{"formula": "NaMgSb", "sg": "P4/nmm", "xc": "PET-OMat-S (machine-learned potential)", "lowest optical phonon at the zone centre (negative if imaginary) [cm⁻¹]": 71.29}
{"formula": "NbMoW2S4Se4", "sg": "P-6m2", "xc": "GFN1-xTB (tight binding)", "volume [Å³/atom]": 17.7}
{"formula": "InGaSe2", "sg": "R3m", "xc": "PBE+D3(BJ)", "remark": "without LO-TO splitting", "top optical phonon [cm-1]": 264}
{"formula": "hexagonal close-packed iridium", "case": "at 20 GPa", "xc": "DFT-PBEsol", "lowest optical phonon at the zone centre (negative if imaginary) [cm⁻¹]": 142.4}